Formula & System & Theory & Remark & Result \\
\hline
amorphous In-Ga mixed oxide with a molar In-to-Ga ratio of 1:2 & O atom (bonded to 3 Ga at 1.88 to 1.99 Å), defect-free, quenched sample 3 & HSE06 on r²SCAN geometries & such values missed their lab check; a learned potential made the glass & ¹⁷O QCC (C_Q) 5.68 MHz \\
amorphous indium gallium zinc oxide with an atomic ratio of In:Ga:Zn = 3:2:1 & O atom (bonded to 2 In and 2 Ga; 3.25 Å from the defect) at an O vacancy holding one H (charge -1; as H on metal; the missing O was bonded to 1 In, 1 Ga and 1 Zn; nearest metals In at 1.9 Å, Ga at 2.0 Å, Zn at 2.4 Å, In at 2.5 Å and Ga at 3.0 Å) & HSE06 on r²SCAN geometries & such values missed their lab check; a learned potential made the glass; it may ionize in a larger cell; metals trap two of the electrons, and in HSE06 such forms are almost never as stable as charge +1; includes a lasting rearrangement of the glass; the sign means little, as η is near 1 & ¹⁷O QCC (C_Q) -2.44 MHz \\
amorphous Ga-Zn mixed oxide with a molar Ga-to-Zn ratio of 2:1 & O atom (bonded to 3 Ga at 1.88 to 1.93 Å), defect-free, quenched sample 7 & r²SCAN & such values missed their lab check; a learned potential made the glass & ¹⁷O QCC (C_Q) 5.45 MHz; asymmetry parameter η of the electric field gradient tensor 0.33 \\
amorphous In-Zn mixed oxide with a molar In-to-Zn ratio of 2:1 & O atom (bonded to 3 In; 2.12 Å from the defect) at interstitial H (charge +1; as a hydroxyl; nearest metals Zn at 2.4 Å, In at 2.6 Å, In at 2.8 Å, In at 2.8 Å and In at 3.4 Å) & LAK on r²SCAN geometries & such values missed their lab check; a learned potential made the glass; includes a lasting rearrangement of the glass & ¹⁷O QCC (C_Q) 2.38 MHz \\
amorphous indium gallium zinc oxide with an atomic ratio of In:Ga:Zn = 2:3:1 & O atom (bonded to 1 In and 2 Ga; 3.36 Å from the defect) at interstitial H (charge +1; as a hydroxyl; nearest metals Zn at 2.3 Å, Ga at 2.6 Å, In at 2.6 Å, In at 2.7 Å and Ga at 2.9 Å) & LAK on r²SCAN geometries & such values missed their lab check; a learned potential made the glass & ¹⁷O QCC (C_Q) 4.50 MHz \\
amorphous Ga-Zn oxide (Ga:Zn = 1:1) & O atom (bonded to 1 Ga and 3 Zn; to 1 Ga and 2 Zn without the defect; 3.30 Å from the defect) at interstitial H (charge -1; as a hydroxyl; nearest metals Zn at 2.4 Å, Zn at 2.4 Å, Zn at 2.5 Å, Zn at 2.6 Å and Ga at 2.7 Å) & LAK on r²SCAN geometries & such values missed their lab check; a learned potential made the glass; metals trap two of the electrons; includes a lasting rearrangement of the glass & ¹⁷O QCC (C_Q) -2.52 MHz \\
amorphous Ga2O3 & O atom (bonded to 3 Ga; 3.94 Å from the defect) at interstitial H (charge -1; as a hydroxyl; nearest metals Ga at 2.5 Å, Ga at 2.6 Å, Ga at 3.1 Å, Ga at 3.1 Å and Ga at 3.2 Å) & HSE06 on r²SCAN geometries & such values missed their lab check; a learned potential made the glass; metals trap two of the electrons; includes a lasting rearrangement of the glass & ¹⁷O QCC (C_Q) 5.95 MHz \\
amorphous In-Zn mixed oxide with a molar In-to-Zn ratio of 1:5 & O atom (bonded to 4 Zn; to 5 Zn without the defect; 3.40 Å from the defect) at an O vacancy holding one H (charge +1; as H on metal; the missing O was bonded to 4 Zn; nearest metals Zn at 1.9 Å, Zn at 2.0 Å, Zn at 2.1 Å, Zn at 3.1 Å and Zn at 3.1 Å) & HSE06 on r²SCAN geometries & such values missed their lab check; a learned potential made the glass; the sign means little, as η is near 1 & ¹⁷O QCC (C_Q) -2.81 MHz \\
amorphous InGaZnO$_{4}$ & O atom (bonded to 2 In and 2 Zn; 3.85 Å from the defect) at an O vacancy holding one H (charge -1; as H on metal; the missing O was bonded to 1 In, 1 Ga and 1 Zn; nearest metals Zn at 1.7 Å, In at 1.9 Å, Ga at 2.3 Å, Ga at 2.6 Å and Ga at 3.1 Å) & HSE06 on r²SCAN geometries & such values missed their lab check; a learned potential made the glass; it may ionize in a larger cell; metals trap two of the electrons, and in HSE06 such forms are almost never as stable as charge +1 & ¹⁷O QCC (C_Q) -1.77 MHz \\
amorphous In-Ga mixed oxide with a molar In-to-Ga ratio of 1:5 & O atom (bonded to 1 In and 2 Ga at 1.82 to 2.12 Å), defect-free, quenched sample 5 & HSE06 on r²SCAN geometries & such values missed their lab check; a learned potential made the glass & ¹⁷O QCC (C_Q) 3.66 MHz \\
amorphous In-Ga mixed oxide with a molar In-to-Ga ratio of 1:1 & O atom (bonded to 2 In and 1 Ga; 2.83 Å from the defect) at an O vacancy holding two H (charge 0; as two H on metals; the missing O was bonded to 3 Ga; nearest metals Ga at 1.6 Å, Ga at 2.1 Å, Ga at 2.4 Å, In at 3.3 Å and Ga at 3.4 Å) & LAK on r²SCAN geometries & such values missed their lab check; a learned potential made the glass; includes a lasting rearrangement of the glass; the sign means little, as η is near 1 & ¹⁷O QCC (C_Q) 4.07 MHz \\
amorphous indium gallium zinc oxide with an atomic ratio of In:Ga:Zn = 2:1:3 & O atom (bonded to 2 In, 1 Ga and 1 Zn; to 2 In, 1 Ga and 2 Zn without the defect; 3.42 Å from the defect) at interstitial H (charge -1; as H on metal; nearest metals Zn at 1.6 Å, In at 1.9 Å, Zn at 2.4 Å, Zn at 2.5 Å and Ga at 2.9 Å) & LAK on r²SCAN geometries & such values missed their lab check; a learned potential made the glass; usually not the lowest form at this charge & ¹⁷O QCC (C_Q) 2.48 MHz \\
amorphous Ga-Zn mixed oxide with a molar Ga-to-Zn ratio of 5:1 & O atom (bonded to 3 Ga; 2.91 Å from the defect) at interstitial H (charge -1; as H on metal; nearest metals Ga at 1.5 Å, Ga at 2.5 Å, Ga at 2.8 Å, Ga at 2.9 Å and Ga at 2.9 Å) & HSE06 on r²SCAN geometries & such values missed their lab check; a learned potential made the glass; usually not the lowest form at this charge; includes a lasting rearrangement of the glass & ¹⁷O QCC (C_Q) 5.45 MHz \\
amorphous Ga-Zn mixed oxide with a molar Ga-to-Zn ratio of 1:2 & O atom (bonded to 2 Ga and 2 Zn; 3.33 Å from the defect) at an O vacancy (charge +2; the missing O was bonded to 2 Ga and 1 Zn; nearest metals Zn at 2.8 Å, Ga at 2.9 Å, Ga at 3.0 Å, Zn at 3.0 Å and Ga at 3.3 Å) & r²SCAN & such values missed their lab check; a learned potential made the glass; includes a lasting rearrangement of the glass & ¹⁷O QCC (C_Q) -3.06 MHz; asymmetry parameter η of the electric field gradient tensor 0.18 \\
amorphous indium gallium zinc oxide with an atomic ratio of In:Ga:Zn = 4:1:1 & O atom (bonded to 1 In, 1 Ga and 2 Zn; 2.85 Å from the defect) at an O vacancy (charge 0; the missing O was bonded to 3 In and 1 Zn; nearest metals In at 1.9 Å, In at 2.2 Å, Zn at 2.5 Å, In at 2.6 Å and Ga at 3.2 Å) & r²SCAN & such values missed their lab check; a learned potential made the glass & ¹⁷O QCC (C_Q) 4.01 MHz; asymmetry parameter η of the electric field gradient tensor 0.50 \\
amorphous indium gallium zinc oxide with an atomic ratio of In:Ga:Zn = 3:1:1 & O atom (bonded to 3 In; 2.64 Å from the defect) at interstitial H (charge -1; as a hydroxyl; nearest metals In at 2.6 Å, Zn at 2.8 Å, In at 2.8 Å, In at 2.9 Å and In at 3.0 Å) & LAK on r²SCAN geometries & such values missed their lab check; a learned potential made the glass; it may ionize in a larger cell; metals trap two of the electrons, and in HSE06 such forms are almost never as stable as charge +1; includes a lasting rearrangement of the glass & ¹⁷O QCC (C_Q) 5.42 MHz \\